Simulation summary

Q: What does r2SCAN ΔSCF give for an In atom (neighbours O at 2.08, 2.10, 2.14, 2.18 and 2.41 Å; nearest metal Zn at 3.23 Å; 2.12 Å from the defect) at an O vacancy (charge +2; the missing O was bonded to 1 In, 1 Ga and 1 Zn; nearest metals Ga at 1.9 Å, In at 2.1 Å, Zn at 2.3 Å, Zn at 3.2 Å and Zn at 3.3 Å) in amorphous mixed oxide of indium, gallium and zinc in the atomic proportions 1:1:4 (remark: not checked against measurements; a learned potential made the glass; includes a lasting rearrangement of the glass; without the cell's charged background, about 0.2 eV higher per unit of positive charge)?
A: The core-electron binding energy shift ΔCEBE of In 3d from the In mean in the defect-free film is 0.47 eV.

Q: What does HSE06 on r2SCAN geometries give for F_i at the ⟨c⟩ screw threading dislocation core in hexagonal GaN (P6$_3$mc, no. 186) (Burgers vector [0001], line along [0001], lowest core structure found, one defect per 10.4 Å of line) (remark: not checked against measurements)?
A: The lowest-formation-energy charge state in the dislocation core, E$_F$ at midgap is 1 e, the thermodynamically stable defect charge state in bulk, midgap Fermi level is -1 e, the +1/-1 charge-state transition energy at the dislocation core, referenced to the bulk valence band edge is 2.23 eV, the (+3/+2) transition level above the bulk valence band maximum for the defect in bulk material is 0.51 eV and the (+2/-1) transition level above the bulk valence band maximum for the defect in bulk material is 0.94 eV.

Task: estimate the optB88-vdW//r2SCAN+rVV10 result for RuO4 adsorbed on a full inhibitor layer of (dimethylamino)trimethylsilane (bound by SiMe3(NMe2) + H* → SiC3H9* + C2H7N; 2.8 per nm²), less one molecule per cell, on OH-terminated amorphous SiO$_2$ (4.1 OH nm⁻²) (1.45 nm² cell) (remark: not checked against measurements; one patch of a glass that a learned potential made; the slab has a lower form).
Answer: adsorption energy for molecular (undissociated) adsorption, negative if favourable -0.57 eV

Task: estimate the r2SCAN on HSE06 geometries result for the v$_\text{Si}$ defect in zinc-blende SiGe (an ordered alloy, charge -2, spin 1, about C3v symmetry, nucleus: Si with 4 Ge at 2.40 Å, 6.2 Å from the atom with the most spin, mean of 3 alike) (remark: the ground state is unsure; the isotropic part lacks core polarization).
Answer: isotropic hyperfine constant a(²⁹Si) -4.59 MHz and ²⁹Si dipolar hyperfine coupling T (A∥ = a$_{iso}$ + 2T) -0.68 MHz

Task: estimate the ωB97X-D3(BJ) result for the product complex for the gas-phase ligand-exchange reaction NbF5 + AlCl3 → NbClF4 + AlCl2F (singlet).
Answer: r(Al–F) for the bond made in the reaction 1.78 angstrom and aluminum-fluorine bond order from Mayer analysis for the bond that the reaction forms 0.66

Q: What does DD-r2SCAN give for N on Si's site in β-Si3N4 (P63/m) (in its lowest form at each charge) (remark: not checked against measurements)?
A: The charge-state -1 relaxation volume, Fermi level pinned to the valence band edge is 1.8 Å³, the relaxation volume in charge state -1 with the Fermi level at the conduction band minimum is -0.5 Å³, the dΔE_f/dε for (001) in-plane biaxial strain (positive in tension), q = -1, ε$_F$ = 0 at the VBM is -38 meV/%, the dE_f/dε for uniaxial stress ∥ [100] (ε > 0 in tension, q = -1, E$_F$ = E$_{VBM}$, min. over orientations) is -80 meV/% and the maximum strain derivative of the defect formation energy over orientations, uniaxial tension along [100], charge state -1, Fermi level at the VBM is 51 meV/%.

Task: estimate the r2SCAN meta-GGA result for an H atom (of a hydroxyl; nearest O at 0.965 and 2.64 Å; its O has Ga at 1.89 Å (which has 4 O), Zn at 2.06 Å (4 O)) at interstitial H (charge +1; as a hydroxyl; nearest metals Ga at 2.4 Å, Zn at 2.6 Å, Zn at 2.7 Å, Zn at 2.8 Å and Ga at 3.2 Å) in amorphous mixed oxide of indium, gallium and zinc in the atomic proportions 1:3:6 (remark: such values missed their lab check, which had only other elements; a learned potential made the glass).
Answer: nuclear quadrupole coupling constant C_Q of ²H 0.306 MHz and quadrupole asymmetry parameter η 0.07

Q: What does ωB97M(2)//PBE0-D3(BJ) give for the gas-phase reaction MoO2(iPr-amd)2 + NH3 → MoO2(NH2)(iPr-amd) + HiPr-amd (iPr-amd: N,N'-diisopropylacetamidinato) (remark: not checked against measurements)?
A: The molar enthalpy of reaction, Δ_rH_m, at 298 K is 71.8 kJ mol⁻¹.